Simulation summary

amorphous InGaZnO4, Zn atom (bonded to 4 O; 3.33 Å from the defect) at an O vacancy (charge 0; the missing O was bonded to 2 In, 1 Ga and 1 Zn; nearest metals Ga at 1.4 Å, In at 2.0 Å, Zn at 2.5 Å, In at 2.7 Å and Zn at 3.2 Å) by r²SCAN (remark: not checked against measurements; a learned potential made the glass; with the core hole its sign may differ) → Zn 1s XPS binding energy shift (initial-state approximation) referenced to the mean of all Zn sites in the defect-free film -0.12 eV, initial-state Zn 1s core-level shift (CLS) from the same atom's binding energy in the pristine structure 0.00 eV
amorphous In-Ga-Zn-O (In:Ga:Zn = 2:1:2), Zn atom (bonded to 4 O; 3.77 Å from the defect) at interstitial H (charge -1; as H on metal; nearest metals Zn at 1.7 Å, In at 1.8 Å, In at 2.4 Å, In at 3.1 Å and Zn at 3.6 Å) by r²SCAN (remark: not checked against measurements; a learned potential made the glass; usually not the lowest form at this charge; without the cell's charged background, about 0.2 eV higher per unit of positive charge; with the core hole its sign may differ) → Zn 1s XPS binding energy shift (initial-state approximation) referenced to the mean of all Zn sites in the defect-free film 0.08 eV, initial-state Zn 1s core-level shift (CLS) from the same atom's binding energy in the pristine structure -0.18 eV
amorphous indium-zinc oxide (1:1 In:Zn), Zn atom (bonded to 4 O; 2.99 Å from the defect) at an O vacancy (charge +2; the missing O was bonded to 2 In and 2 Zn; nearest metals Zn at 2.1 Å, In at 2.3 Å, In at 2.5 Å, Zn at 3.0 Å and Zn at 3.1 Å) by r²SCAN (remark: not checked against measurements; a learned potential made the glass; without the cell's charged background, about 0.2 eV higher per unit of positive charge; with the core hole its sign may differ) → Zn 1s XPS binding energy shift (initial-state approximation) referenced to the mean of all Zn sites in the defect-free film -0.09 eV, initial-state Zn 1s core-level shift (CLS) from the same atom's binding energy in the pristine structure 0.07 eV
amorphous In-Ga-Zn-O (In:Ga:Zn = 1:1:2), Zn atom (with a share of the trapped electrons; neighbours O at 1.91, 1.98 and 2.08 Å; nearest metal Zn at 2.61 Å; 4.59 Å from the defect) at interstitial H (charge -1; as a hydroxyl; nearest metals In at 2.5 Å, In at 2.6 Å, Zn at 2.6 Å, Zn at 2.8 Å and In at 2.9 Å) by r²SCAN (remark: not checked against measurements; a learned potential made the glass; metals trap two of the electrons, and in HSE06 such forms are almost never as stable as charge +1; without the cell's charged background, about 0.2 eV higher per unit of positive charge; with the core hole its sign may differ) → Zn 1s XPS binding energy shift (initial-state approximation) referenced to the mean of all Zn sites in the defect-free film 0.37 eV, initial-state Zn 1s core-level shift (CLS) from the same atom's binding energy in the pristine structure 0.84 eV
amorphous gallium-zinc oxide (1:5 Ga:Zn), Zn atom (bonded to 4 O; 3.52 Å from the defect) at an O vacancy holding one H (charge -1; as H on metal; the missing O was bonded to 1 Ga and 3 Zn; nearest metals Zn at 1.4 Å, Zn at 1.9 Å, Zn at 2.0 Å, Ga at 2.3 Å and Zn at 3.3 Å) by r²SCAN (remark: not checked against measurements; a learned potential made the glass; it may ionize in a larger cell; metals trap two of the electrons, and in HSE06 such forms are almost never as stable as charge +1; without the cell's charged background, about 0.2 eV higher per unit of positive charge; with the core hole its sign may differ) → Zn 1s XPS binding energy shift (initial-state approximation) referenced to the mean of all Zn sites in the defect-free film -0.06 eV, initial-state Zn 1s core-level shift (CLS) from the same atom's binding energy in the pristine structure 0.04 eV
amorphous In-Ga-Zn-O (In:Ga:Zn = 2:1:3), Zn atom (bonded to 3 O; 3.29 Å from the defect) at interstitial H (charge -1; as H on metal; nearest metals In at 1.8 Å, In at 2.5 Å, In at 2.9 Å, In at 3.2 Å and Zn at 3.3 Å) by r²SCAN (remark: not checked against measurements; a learned potential made the glass; usually not the lowest form at this charge; without the cell's charged background, about 0.2 eV higher per unit of positive charge; with the core hole its sign may differ) → Zn 1s XPS binding energy shift (initial-state approximation) referenced to the mean of all Zn sites in the defect-free film 0.96 eV, initial-state Zn 1s core-level shift (CLS) from the same atom's binding energy in the pristine structure -0.28 eV
amorphous In-Ga-Zn oxide (In:Ga:Zn = 3:1:2), Zn atom (bonded to 5 O; 3.75 Å from the defect) at interstitial H (charge -1; as a hydroxyl; nearest metals In at 2.4 Å, In at 2.5 Å, Ga at 2.6 Å, Zn at 2.7 Å and Zn at 2.8 Å) by r²SCAN (remark: not checked against measurements; a learned potential made the glass; metals trap two of the electrons, and in HSE06 such forms are almost never as stable as charge +1; without the cell's charged background, about 0.2 eV higher per unit of positive charge; with the core hole its sign may differ) → Zn 1s XPS binding energy shift (initial-state approximation) referenced to the mean of all Zn sites in the defect-free film -0.20 eV, initial-state Zn 1s core-level shift (CLS) from the same atom's binding energy in the pristine structure -0.07 eV
amorphous In-Ga-Zn-O (In:Ga:Zn = 4:2:3), Zn atom (bonded to 4 O; 3.85 Å from the defect) at interstitial H (charge +1; as a hydroxyl; nearest metals In at 2.6 Å, In at 2.7 Å, Zn at 2.9 Å, In at 3.2 Å and In at 3.3 Å) by r²SCAN (remark: not checked against measurements; a learned potential made the glass; without the cell's charged background, about 0.2 eV higher per unit of positive charge; with the core hole its sign may differ) → Zn 1s XPS binding energy shift (initial-state approximation) referenced to the mean of all Zn sites in the defect-free film -0.01 eV, initial-state Zn 1s core-level shift (CLS) from the same atom's binding energy in the pristine structure 0.16 eV
amorphous Ga-Zn oxide (Ga:Zn = 1:1), Zn atom (bonded to 5 O; 3.25 Å from the defect) at an O vacancy holding one H (charge -1; as H on metal; the missing O was bonded to 2 Ga and 2 Zn; nearest metals Zn at 1.9 Å, Ga at 2.1 Å, Ga at 2.1 Å, Zn at 2.2 Å and Zn at 3.2 Å) by r²SCAN (remark: not checked against measurements; a learned potential made the glass; metals trap two of the electrons, and in HSE06 such forms are almost never as stable as charge +1; without the cell's charged background, about 0.2 eV higher per unit of positive charge; with the core hole its sign may differ) → Zn 1s XPS binding energy shift (initial-state approximation) referenced to the mean of all Zn sites in the defect-free film -0.01 eV, initial-state Zn 1s core-level shift (CLS) from the same atom's binding energy in the pristine structure 0.33 eV
amorphous In-Ga-Zn-O (In:Ga:Zn = 2:3:1), Zn atom (neighbours O at 1.91, 1.96, 2.03 and 2.07 Å; nearest metal Ga at 2.98 Å), defect-free, quenched sample 1 by r²SCAN (remark: not checked against measurements; a learned potential made the glass) → Zn 1s XPS binding energy shift (initial-state approximation) referenced to the mean of all Zn sites in the defect-free film 0.39 eV
amorphous In-Zn oxide (In:Zn = 1:3), Zn atom (bonded to 4 O; 3.63 Å from the defect) at interstitial H (charge -1; as a hydroxyl; nearest metals Zn at 2.3 Å, Zn at 2.4 Å, Zn at 2.5 Å, Zn at 2.7 Å and Zn at 2.9 Å) by r²SCAN (remark: not checked against measurements; a learned potential made the glass; it may ionize in a larger cell; metals trap two of the electrons, and in HSE06 such forms are almost never as stable as charge +1; includes a lasting rearrangement of the glass; without the cell's charged background, about 0.2 eV higher per unit of positive charge; with the core hole its sign may differ) → Zn 1s XPS binding energy shift (initial-state approximation) referenced to the mean of all Zn sites in the defect-free film -0.06 eV, initial-state Zn 1s core-level shift (CLS) from the same atom's binding energy in the pristine structure 0.02 eV
amorphous In-Ga-Zn-O (In:Ga:Zn = 1:1:4), Zn atom (bonded to 5 O; to 4 O without the defect; 2.43 Å from the defect) at interstitial H (charge +1; as a hydroxyl; nearest metals Zn at 2.3 Å, Zn at 2.4 Å, Zn at 2.4 Å, Zn at 2.6 Å and Zn at 2.7 Å) by r²SCAN (remark: not checked against measurements; a learned potential made the glass; includes a lasting rearrangement of the glass; without the cell's charged background, about 0.2 eV higher per unit of positive charge; with the core hole its sign may differ) → Zn 1s XPS binding energy shift (initial-state approximation) referenced to the mean of all Zn sites in the defect-free film -0.23 eV, initial-state Zn 1s core-level shift (CLS) from the same atom's binding energy in the pristine structure -0.02 eV
amorphous In-Ga-Zn-O (In:Ga:Zn = 5:1:6), Zn atom (bonded to 4 O; to 5 O without the defect; 3.66 Å from the defect) at an O vacancy holding one H (charge -1; as H on metal; the missing O was bonded to 1 In, 1 Ga and 2 Zn; nearest metals Zn at 1.9 Å, Ga at 1.9 Å, In at 2.2 Å, Zn at 2.3 Å and Zn at 3.4 Å) by r²SCAN (remark: not checked against measurements; a learned potential made the glass; it may ionize in a larger cell; metals trap two of the electrons, and in HSE06 such forms are almost never as stable as charge +1; without the cell's charged background, about 0.2 eV higher per unit of positive charge; with the core hole its sign may differ) → Zn 1s XPS binding energy shift (initial-state approximation) referenced to the mean of all Zn sites in the defect-free film 0.22 eV, initial-state Zn 1s core-level shift (CLS) from the same atom's binding energy in the pristine structure 0.26 eV
amorphous In-Ga-Zn-O (In:Ga:Zn = 1:3:2), Zn atom (bonded to 4 O; 2.62 Å from the defect) at interstitial H (charge -1; as H on metal; nearest metals Ga at 1.5 Å, Zn at 2.6 Å, Ga at 3.0 Å, Ga at 3.0 Å and Ga at 3.1 Å) by r²SCAN (remark: not checked against measurements; a learned potential made the glass; usually not the lowest form at this charge; without the cell's charged background, about 0.2 eV higher per unit of positive charge; with the core hole its sign may differ) → Zn 1s XPS binding energy shift (initial-state approximation) referenced to the mean of all Zn sites in the defect-free film 0.29 eV, initial-state Zn 1s core-level shift (CLS) from the same atom's binding energy in the pristine structure -0.04 eV
amorphous In-Ga-Zn oxide (In:Ga:Zn = 1:4:1), Zn atom (bonded to 4 O; 3.64 Å from the defect) at interstitial H (charge +1; as a hydroxyl; nearest metals Ga at 2.4 Å, Ga at 2.6 Å, In at 2.6 Å, Ga at 2.8 Å and Ga at 2.9 Å) by r²SCAN (remark: not checked against measurements; a learned potential made the glass; includes a lasting rearrangement of the glass; without the cell's charged background, about 0.2 eV higher per unit of positive charge; with the core hole its sign may differ) → Zn 1s XPS binding energy shift (initial-state approximation) referenced to the mean of all Zn sites in the defect-free film -0.17 eV, initial-state Zn 1s core-level shift (CLS) from the same atom's binding energy in the pristine structure 0.09 eV
amorphous Ga-Zn oxide (Ga:Zn = 1:2), Zn atom (bonded to 4 O; 2.86 Å from the defect) at interstitial H (charge +1; as a hydroxyl; nearest metals Zn at 2.5 Å, Zn at 2.5 Å, Zn at 2.5 Å, Zn at 2.9 Å and Ga at 2.9 Å) by r²SCAN (remark: not checked against measurements; a learned potential made the glass; without the cell's charged background, about 0.2 eV higher per unit of positive charge; with the core hole its sign may differ) → Zn 1s XPS binding energy shift (initial-state approximation) referenced to the mean of all Zn sites in the defect-free film 0.14 eV, initial-state Zn 1s core-level shift (CLS) from the same atom's binding energy in the pristine structure 0.08 eV
amorphous In-Ga-Zn-O (In:Ga:Zn = 3:1:1), Zn atom (bonded to 3 O and 1 H; to 4 O without the defect; 2.05 Å from the defect) at an O vacancy holding two H (charge +2; as one H on metal and a hydroxyl; the missing O was bonded to 2 In and 2 Zn; nearest metals In at 2.0 Å, Zn at 2.2 Å, In at 2.4 Å, Zn at 2.7 Å and Zn at 3.1 Å) by r²SCAN (remark: not checked against measurements; a learned potential made the glass; without the cell's charged background, about 0.2 eV higher per unit of positive charge; with the core hole its sign may differ) → Zn 1s XPS binding energy shift (initial-state approximation) referenced to the mean of all Zn sites in the defect-free film 0.59 eV, initial-state Zn 1s core-level shift (CLS) from the same atom's binding energy in the pristine structure 0.74 eV
amorphous In-Ga-Zn oxide (In:Ga:Zn = 1:3:6), Zn atom (bonded to 4 O; to 5 O without the defect; 1.87 Å from the defect) at an O vacancy (charge 0; the missing O was bonded to 4 Zn; nearest metals Zn at 1.6 Å, Zn at 1.7 Å, Zn at 1.8 Å, Zn at 1.9 Å and Zn at 2.7 Å) by r²SCAN (remark: not checked against measurements; a learned potential made the glass; with the core hole its sign may differ) → Zn 1s XPS binding energy shift (initial-state approximation) referenced to the mean of all Zn sites in the defect-free film 0.70 eV, initial-state Zn 1s core-level shift (CLS) from the same atom's binding energy in the pristine structure 0.77 eV
amorphous indium-zinc oxide (2:1 In:Zn), Zn atom (neighbours O at 1.92, 1.96 and 1.97 Å; H at 1.72 Å; nearest metal In at 3.05 Å; 1.72 Å from the defect) at interstitial H (charge -1; as H on metal; nearest metals Zn at 1.7 Å, In at 1.8 Å, Zn at 3.0 Å, In at 3.2 Å and In at 3.3 Å) by r²SCAN (remark: not checked against measurements; a learned potential made the glass; usually not the lowest form at this charge; without the cell's charged background, about 0.2 eV higher per unit of positive charge; with the core hole its sign may differ) → Zn 1s XPS binding energy shift (initial-state approximation) referenced to the mean of all Zn sites in the defect-free film 0.45 eV, initial-state Zn 1s core-level shift (CLS) from the same atom's binding energy in the pristine structure 0.28 eV
amorphous In-Ga-Zn oxide (In:Ga:Zn = 5:1:3), Zn atom (bonded to 4 O; 3.70 Å from the defect) at an O vacancy (charge +2; the missing O was bonded to 4 In; nearest metals In at 2.1 Å, In at 2.4 Å, In at 2.5 Å, In at 2.6 Å and Zn at 3.7 Å) by r²SCAN (remark: not checked against measurements; a learned potential made the glass; without the cell's charged background, about 0.2 eV higher per unit of positive charge; with the core hole its sign may differ) → Zn 1s XPS binding energy shift (initial-state approximation) referenced to the mean of all Zn sites in the defect-free film 0.43 eV, initial-state Zn 1s core-level shift (CLS) from the same atom's binding energy in the pristine structure 0.02 eV